Computed values

RhIr4 (I4/m), dilute Cu solute / r²SCAN / dilute heat of solution of Cu 0.40 eV / Cu solution enthalpy at saturation 0.40 eV / Cu solute misfit volume ΔV -1.5 Å³ / excess of the dissolution enthalpy at saturation over its element-referenced value 0.00 eV
Ca(O2)2 (I4/mmm) / r²SCAN / net spin moment 0.40 μB/atom
Na5InC12(BH4)2 (P3m1) / r²SCAN+rVV10 / ΔHf -0.16 eV atom⁻¹
LiLaNd3AlO8 (Amm2) / r²SCAN (remark: 4f moments left out) / net spin moment 0.00 μB/atom
TbCo2P(010) (Pnma), without spin polarization / r²SCAN / surface energy 1.39 J/m²
NaLiCa2Mn2V4(PO4)6 (P1) / r²SCAN+U / bulk modulus 97 GPa
V2O5 (P42/mbc) / r²SCAN / ΔHf -2.46 eV atom⁻¹ [lab value: V2O5 (Pmmn): formation enthalpy = -1600 kJ/mol (298 K)]
Pt19Ag6Au5B4 (Cm) / r²SCAN / cell volume per atom 15.1 Å3/atom